Formula, Case, Functional, Remark, Result
amorphous indium-gallium oxide (2:1 In:Ga), "In atom (bonded to 5 O; 3.95 Å from the defect) at interstitial H (charge -1; as a hydroxyl; nearest metals Ga at 2.3 Å, Ga at 2.4 Å, In at 2.6 Å, In at 2.8 Å and Ga at 3.0 Å)", HSE06 on r2SCAN geometries, "such values missed their lab check, which had only other elements; a learned potential made the glass; it may ionize in a larger cell; metals trap two of the electrons, and in HSE06 such forms are almost never as stable as charge +1; includes a lasting rearrangement of the glass; the sign means little, as η is near 1", ¹¹⁵In NQCC (C_Q) -368 MHz
amorphous In-Ga-Zn-O (In:Ga:Zn = 10:1:1), "In atom (with a share of the trapped electrons; neighbours O at 2.05, 2.21, 2.36 and 2.43 Å; nearest metal Ga at 2.70 Å; 1.79 Å from the defect) at an O vacancy holding one H (charge -1; as H on metal; the missing O was bonded to 3 In and 1 Ga; nearest metals In at 1.8 Å, Ga at 1.9 Å, In at 2.4 Å, In at 2.8 Å and In at 3.4 Å)", LAK on r2SCAN geometries, "such values missed their lab check, which had only other elements; a learned potential made the glass; it may ionize in a larger cell; metals trap two of the electrons, and in HSE06 such forms are almost never as stable as charge +1; the sign means little, as η is near 1", ¹¹⁵In NQCC (C_Q) -332 MHz; electric-field-gradient (EFG) asymmetry η 0.90
amorphous indium-gallium oxide (1:2 In:Ga), "In atom (bonded to 6 O; to 5 O without the defect; 3.64 Å from the defect) at interstitial H (charge -1; as H on metal; nearest metals Ga at 1.7 Å, In at 1.9 Å, Ga at 3.0 Å, Ga at 3.3 Å and In at 3.3 Å)", LAK on r2SCAN geometries, "such values missed their lab check, which had only other elements; a learned potential made the glass; usually not the lowest form at this charge; the sign means little, as η is near 1", ¹¹⁵In NQCC (C_Q) 125 MHz
amorphous indium-zinc oxide (2:1 In:Zn), "In atom (bonded to 5 O; 2.97 Å from the defect) at two interstitial H from a split H2 (charge 0; as one H on metal and a hydroxyl; the metals nearest to either H are Zn at 1.6 Å, Zn at 1.7 Å, In at 2.6 Å, Zn at 2.6 Å and In at 2.6 Å)", LAK on r2SCAN geometries, "such values missed their lab check, which had only other elements; a learned potential made the glass", ¹¹⁵In NQCC (C_Q) -219 MHz
amorphous indium-gallium oxide (1:1 In:Ga), "In atom (bonded to 4 O at 2.04 to 2.11 Å), quenched sample no. 7, free of defects", r2SCAN with semicore states, "such values missed their lab check, which had only other elements; a learned potential made the glass", ¹¹⁵In NQCC (C_Q) -356 MHz
non-crystalline In2O3, "In atom (neighbours O at 2.05, 2.06, 2.19 and 2.45 Å; H at 1.83 Å; nearest metal In at 3.12 Å; 1.83 Å from the defect) at an O vacancy holding one H (charge +1; as H on metal; the missing O was bonded to 4 In; nearest metals In at 2.0 Å, In at 2.3 Å, In at 2.4 Å, In at 2.8 Å and In at 4.0 Å)", r2SCAN, "such values missed their lab check, which had only other elements; a learned potential made the glass", ¹¹⁵In NQCC (C_Q) -280 MHz; electric-field-gradient (EFG) asymmetry η 0.43
amorphous InGaZnO4 generated with a cooling rate of 3 K/ps, "In atom (bonded to 7 O at 2.17 to 2.52 Å), quenched sample no. 6, free of defects", LAK on r2SCAN geometries, "such values missed their lab check, which had only other elements; a learned potential made the glass", ¹¹⁵In NQCC (C_Q) -189 MHz
amorphous indium-gallium oxide (3:1 In:Ga), "In atom (bonded to 5 O; 3.39 Å from the defect) at an O vacancy holding two H (charge 0; as two H on metals; the missing O was bonded to 3 In and 1 Ga; nearest metals Ga at 2.1 Å, In at 2.2 Å, In at 2.2 Å, In at 2.3 Å and In at 3.6 Å)", LAK on r2SCAN geometries, "such values missed their lab check, which had only other elements; a learned potential made the glass", ¹¹⁵In NQCC (C_Q) -77 MHz
amorphous In-Ga-Zn-O (In:Ga:Zn = 3:1:1), "In atom (bonded to 5 O; 3.82 Å from the defect) at interstitial H (charge -1; as H on metal; nearest metals Zn at 1.6 Å, In at 2.3 Å, In at 2.6 Å, Zn at 3.7 Å and Ga at 3.7 Å)", LAK on r2SCAN geometries, "such values missed their lab check, which had only other elements; a learned potential made the glass; usually not the lowest form at this charge; includes a lasting rearrangement of the glass", ¹¹⁵In NQCC (C_Q) -196 MHz